compound & symmetry & method & resistivity rise at 300 K [% per K] & resistivity at 77 K [μΩ cm] & resistivity of 8nm wire along best of three axes at 300 K [μΩ cm] & current weighted mean free path at 300 K [nm] & Drude lifetime at 300 K [fs] & electronic thermal conductivity by Wiedemann Franz at 300 K [W/(m K)] \\
\hline
YNiAl & P$\bar{6}$2m, #189 & r2SCAN & 0.36 & 6.4 & 28 & 3.5 & 7.5 & 19 \\
Ba$_{2}$Mg$_{16}$Al & R3m, #160 & r2SCAN & 0.36 & 6.0 & 69 & 7.8 & 15 & 19 \\
ZrTe$_{4}$ & P4/mcc, #124 & PBEsol + SOC & 0.35 & 13 & 87 & 7.9 & 14 & 11 \\
Sc$_{5}$SiS$_{4}$ & I4/m, #87 & r2SCAN & 0.39 & 2.4 & 30 & 6.5 & 9.7 & 33 \\